Formula; Case; Theory; Remark; Result
amorphous silicon oxyfluoride (SiOF) whose F atomic fraction is 7% (represented by Si36F8O68); reaction Si-F + H2S → Si-SH + HF of one molecule with one Si-F bond, at one 1.58 Å bond picked for a low transition state and for a low product, with the attacked Si bonded to 1 F and 3 O, and the leaving F to 1 Si; rev-vdW-DF2 on r2SCAN+rVV10 geometries; "barely checked against measurements; the glass is a bond-switching model; probably about 0.2 eV too low, to judge by coupled cluster on molecules"; "saddle-point energy (isolated molecule + pristine glass taken as zero) 1.29 eV; barrier height from the molecule's lowest-energy configuration adjacent to the bond 1.67 eV"
a-SiC:H with 42 at.% H (modeled as Si40C44H60); reaction Si-Si + HBr → Si-Br + H-Si of one molecule with one Si-Si bond, at one 2.39 Å bond picked as typical, with the attacked Si bonded to 1 H, 2 C and 1 Si, and the leaving Si to 2 C and 2 Si at angles of 95°, 115° and 130° to the bond; rev-vdW-DF2 on r2SCAN+rVV10 geometries; "barely checked against measurements; the glass is a bond-switching model; probably about 0.2 eV too low, to judge by coupled cluster on molecules; the highest of 2 saddles"; "saddle-point energy (isolated molecule + pristine glass taken as zero) 2.29 eV; barrier height from the molecule's lowest-energy configuration adjacent to the bond 1.76 eV"
amorphous GeSe2; reaction Ge-Se + H2O → Ge-OH + H-Se of one molecule with one Ge-Se bond, at one 2.36 Å bond picked as typical, with the attacked Ge bonded to 4 Se, and the leaving Se to 2 Ge at an angle of 95° to the bond; PBE0-D3(BJ) on r2SCAN+rVV10 geometries; "barely checked against measurements; a learned potential made the glass; probably about 0.2 eV too low, to judge by coupled cluster on molecules; a higher saddle may lie on the way"; "saddle-point energy (isolated molecule + pristine glass taken as zero) 0.87 eV; barrier height from the molecule's lowest-energy configuration adjacent to the bond 1.27 eV"
amorphous-phase CaMgSi2O6; reaction Si-O + NH3 → Si-NH2 + H-O of one molecule with one Si-O bond, at one 1.68 Å bond picked as typical, with the attacked Si bonded to 4 O, and the leaving O to 2 Si and 1 Mg at angles of 96° and 126° to the bond; PBE0-D3(BJ) on r2SCAN+rVV10 geometries; "barely checked against measurements; a learned potential made the glass; other bonds change too; probably about 0.2 eV too low, to judge by coupled cluster on molecules; the search is unsure in glasses with a metal; includes a lasting rearrangement of the glass"; saddle-point energy (isolated molecule + pristine glass taken as zero) 2.03 eV